{"formula": "Ti2GaSi", "sg": "Pmc21", "xc": "SevenNet-l3i5 (machine-learned potential)", "bulk modulus [GPa]": 133}
{"formula": "K2Sn2AsSb", "sg": "P3m1", "xc": "MACE-MPA-0+D3(BJ) (machine-learned potential)", "bulk modulus [GPa]": 30}
{"formula": "LaThRu6B4", "sg": "P6/mmm", "xc": "r²SCAN", "bulk modulus [GPa]": 232}
{"formula": "B2PN", "sg": "P-4m2", "xc": "DFT-LDA", "bulk modulus [GPa]": 242}
{"formula": "SnSi3C4", "sg": "P-43m", "xc": "GGA-PBE", "bulk modulus [GPa]": 187}
{"formula": "rock-salt NaBr", "sg": "Fm-3m", "xc": "PET-MAD-S 1.6 (machine-learned potential)", "bulk modulus [GPa]": 22, "experiment": "bulk modulus = 19.9 GPa (NaCl structure, 298 K, adiabatic)"}
{"formula": "Al3GaAs2Sb2", "sg": "Pm", "xc": "PET-MAD-S 1.6 (machine-learned potential)", "bulk modulus [GPa]": 58}
{"formula": "InAlO3", "sg": "C2/m", "xc": "GGA-PBEsol", "bulk modulus [GPa]": 156}